Crystal	Symmetry	Case	Functional	Remark	Result
GeSb2Se2Te2	Imm2	-	GGA-PBEsol	-	formation energy -0.08 eV/atom
TiMoCo2Si2	P2_1/m	-	PET-OMat-S (machine-learned potential)	-	bulk modulus 206 GPa
TiNbGe2	Cmmm	at 5 GPa	LDA	-	density of states within about 0.2 eV of the Fermi level 0.530 states/eV per atom; mean Fermi velocity 4.236 10⁵ m/s
YGaAl4N6	Cm	+1% biaxial strain in the (001) plane	GGA-PBE	-	volume 12.1 Å³/atom
ordered Ge0.5Si2.5N4	Pm	-2% biaxial strain in the (001) plane	GFN1-xTB (tight binding)	-	volume 11.3 Å³/atom
W2Mo2S7Se	-	sheet	GFN1-xTB (tight binding)	doubtful	hole mass (harmonic mean over directions) 1.255 m_e
Cs4P2S5	Cm	-	r²SCAN	doubtful: it includes the strain energy of another functional's geometry	formation energy -1.05 eV/atom
ordered AlTe0.375Se0.375S0.25	P3m1	-	PBE+D3(BJ)	-	hole mass (harmonic mean over directions) 0.324 m_e
TaNiP	Pnma	-	GGA-PBE	-	volume 13.0 Å³/atom
alpha-Ti	P63/mmc	+1.8% shear strain between [0001] and [1-100]	r²SCAN	doubtful: differences from other cells or methods may come from unequal k-meshes, smearings or other settings; without LO-TO splitting	highest zone-center phonon frequency 171 cm-1
GaAl2Sb3	Cm	-	GGA-PBEsol	-	formation energy -0.11 eV/atom
ZrS2	Pca2_1	-1.5% uniaxial strain along [100]	GGA-PBEsol	-	mean electron effective mass 0.83 m_e